Simulation summary

GaFeTeO6 (space group P-31c, No. 163) / r2SCAN+U / square root of the per-axis mean-square displacement (MSD) of Fe at 298 K 0.065 angstrom / square root of the per-axis mean-square displacement (MSD) of Ga at 298 K 0.063 angstrom / square root of the per-axis mean-square displacement (MSD) of Te at 298 K 0.050 angstrom / square root of the per-axis mean-square displacement (MSD) of O at 298 K 0.068 angstrom
Mn4Y8Ba5O21 (space group I4/m, No. 87) / r2SCAN+U / highest phonon frequency ω_max 614 cm⁻¹ / ω_LO,max at Γ 605 cm⁻¹ / mean phonon frequency 275 cm⁻¹ / Debye temperature from the first moment of the phonon density of states 528 K / maximum phonon gap width Δω_max 0 cm⁻¹ / ZPE 51.1 meV per atom
SnTb2S5 (space group Pbam, No. 55), evaluated at temperature T = 600 K / r2SCAN meta-GGA / a-axis phonon thermal conductivity κ_ph 1.4 W/m-K / phonon thermal conductivity along b 1.8 W/m-K / κ_L along c 2.4 W/m-K
PtNiSi2 (space group P2_1/m, No. 11) / PBEsol+SOC / unscreened plasma frequency 4.5 eV / r.m.s. band velocity at the Fermi level 0.50 ×10⁶ m/s / D(E_F) including both spins 0.42 per eV per atom / λ_e-ph 0.39 / λ_tr 0.45 / phonon energy ħω where cumulative λ_tr(ω) reaches λ_tr/2 17 meV
La2MnN3 (space group Immm), at 600 K / r2SCAN meta-GGA / upper cut-off frequency enclosing 50% of the integrated spectral thermal conductivity κ(ω) 92 cm⁻¹ / upper cut-off frequency enclosing 90% of the integrated spectral thermal conductivity κ(ω) 319 cm⁻¹
Na2Pd(SeO4)2 (space group P-1), electrons / r2SCAN+SOC (remark: The electrons are so heavy that they may hop rather than move in bands, which the calculation assumes) / max. power factor/τ (T = 300 K) 8.9 ×10¹⁰ W/(m K² s) / max. power factor/τ (T = 600 K) 12 ×10¹⁰ W/(m K² s) / max. power factor/τ (T = 900 K) 12 ×10¹⁰ W/(m K² s)
In2BaP2 (space group P2_1/m, No. 11) / HSE06+SOC / n_i at 600 K 3.7e+15 cm^-3 / n_i at 900 K 1.6e+17 cm^-3
WLa3O6Cl3 (space group P6_3/m, No. 176), evaluated at temperature T = 600 K / r2SCAN meta-GGA / lattice thermal conductivity (k_L) 1.8 W/m-K / isotopically pure κ_ph 1.8 W/m-K / lattice thermal conductivity at a grain size of 100 nm 1.6 W/m-K / phonon thermal diffusivity 0.74 mm²/s / isochoric volumetric heat capacity 2.42 MJ/(m³ K) / heat-capacity-weighted phonon–phonon linewidth in per cent of frequency 4.0